Computed values

crystal	symmetry	case	functional	volume [Å³/atom]
HfVSn₂S₈	P3m1, No. 156	spins antiparallel between neighbouring (101̄0) planes	rVV10	22.1